First-principles data

Compound  Space group  System  Theory  Result
Bi2ZnO6  P-31m  T/K = 300  r²SCAN  lattice thermal conductivity (k_L) 3.6 W m-1 K-1; lattice thermal conductivity without isotope scattering 3.6 W m-1 K-1; lattice thermal conductivity at a grain size of 100 nm 2.7 W m-1 K-1; lattice component of thermal diffusivity 1.4 mm²/s; C_V 2.60 MJ/(m³ K); heat-capacity-weighted anharmonic phonon linewidth as a percentage of frequency 3.4
Zn5SeS4  I-4m2  at 600 K  r²SCAN  lattice contribution to the thermal conductivity parallel to a 8.4 W m-1 K-1; lattice thermal conductivity along the b axis 8.4 W m-1 K-1; c-axis lattice thermal conductivity 6.6 W m-1 K-1